Calculated properties

Crystal	Space group	System	Method	Remark	Result
Si(100)-(2×1) with the dangling bond of every dimer atom saturated by one Cl	-	O atom (in O2S; bonded to S, and to Si of the surface) of reacted SO2 (inserted into a surface Si-Si bond), coverage 0.85 per nm²	r2SCAN+rVV10	other products may be lower	bond length O-S 1.65 Å; bond length O-Si (to the surface) 1.67 Å; height above the adsorbate-free surface's top heavy atom -1.0 Å
pristine cobalt (0001) substrate	-	O atom (in CH3O2S; bonded to S, and to 2 Co of the surface) of reacted MeSO3H (split into CH3O2S (on Co) and OH (on Co)), coverage 1.19 per nm²	r2SCAN+rVV10	other products may be lower	bond length O-S 1.56 Å; shortest bond length O-Co (to the surface) 2.09 Å; longest bond length O-Co (to the surface) 2.25 Å; height above the adsorbate-free surface's top heavy atom 1.9 Å
(0001)-oriented hexagonal La$_2$O$_3$ with a hydroxylated surface carrying 10.0 OH sites per nm²	-	O atom (in CH3O3S; bonded to S; accepting an H bond from O) of the adsorbed product of the step OH* + MeSO3H → O3SMe* + H2O, coverage 0.83 per nm²	r2SCAN+rVV10	one of several forms of this termination; the surface is metastable, as it has a lower form; the product may have lower forms	bond length O-S 1.45 Å; hydrogen-bond length from H to its acceptor (accepted from O) 2.12 Å; height above the adsorbate-free surface's top heavy atom 1.8 Å
quartz (silicon dioxide)	P3$_2$21	substitutional sulfur impurity at the oxygen site complexed with an oxygen interstitial, charge +1, C1 symmetry	HSE06 at r2SCAN's lattice	-	bond length O-S (at the defect) 1.567 Å
pristine copper (111) substrate	-	O atom (bonded to S, and to 2 Cu of the surface) of intact adsorbed SO2, coverage 1.14 per nm²	r2SCAN+rVV10	-	bond length O-S 1.57 Å; shortest bond length O-Cu (to the surface) 2.04 Å; longest bond length O-Cu (to the surface) 2.33 Å; height above the adsorbate-free surface's top heavy atom 1.8 Å
pristine ruthenium (0001) substrate	-	O atom (bonded to S, and to Ru of the surface; one of 2 alike) of intact adsorbed MeSO3H, coverage 0.99 per nm²	r2SCAN+rVV10	at best metastable, as a reacted form is lower	bond length O-S 1.45 Å; bond length O-Ru (to the surface) 2.31 Å; height above the adsorbate-free surface's top heavy atom 2.3 Å
amorphous Al$_2$O$_3$ surface with OH at an areal density of 7.2 nm⁻²	-	O atom (in CH3O3S; bonded to S; accepting an H bond from O; one of 2 alike) of reacted MeSO3H (split into CH3O3S (on Al) and H (on O)), coverage 0.90 per nm²	r2SCAN+rVV10	one small patch, and a learned potential made the glass; the surface is metastable, as it has a lower form; other products may be lower	bond length O-S 1.45 Å; hydrogen-bond length from H to its acceptor (accepted from O) 1.78 Å; height above the adsorbate-free surface's top heavy atom 0.5 Å
clean RuAl(110)	-	O atom (bonded to S) of intact adsorbed SO2, coverage 1.00 per nm²	r2SCAN+rVV10	-	bond length O-S 1.45 Å; height above the adsorbate-free surface's top heavy atom 3.0 Å
hydroxylated monoclinic ZrO2(-111), with 4.5 bridging OH per nm²	-	O atom (in CH3O3S; bonded to S, and to Zr of the surface; one of 2 alike) of reacted MeSO3H (split into CH3O3S (on Zr) and H (on O)), coverage 0.75 per nm²	r2SCAN+rVV10	other products may be lower	bond length O-S 1.47 Å; bond length O-Zr (to the surface) 2.36 Å; height above the adsorbate-free surface's top heavy atom 0.7 Å
bare Ir(111)	-	O atom (bonded to S) of intact adsorbed SO2, coverage 0.98 per nm²	r2SCAN+rVV10	-	bond length O-S 1.44 Å; height above the adsorbate-free surface's top heavy atom 3.1 Å